DFT results

[WC] ordered InSe0.75S0.25 (space group P3m1, trigonal): electron band mass = 0.08 m0
[DFT-PBE] Nb2O5 (space group Pmm2, orthorhombic), biaxially strained by +4.5% in the (001) plane: electron band mass = 0.54 m0; vs measured: Nb2O5 (α): electron mass = 4 m_e (oxygen-deficient, n-type, Seebeck effect)